DFT results

oxygen vacancy after addition of 2 H in the near-interface region of Al2O3 (amorphous) on In2O3(001) (bixbyite), d_int = 1.9 Å (in a-Al2O3, from interface #1)
functional: HISS
remark: one site in one model; shallow levels aren't counted; the passivant doesn't stay bonded at the defect; includes a wider rearrangement of the stack
stable charge state with the Fermi level at the valence band maximum of bixbyite In2O3: 4 e
thermodynamically stable charge state q at EF = Ec of bixbyite In2O3: 2 e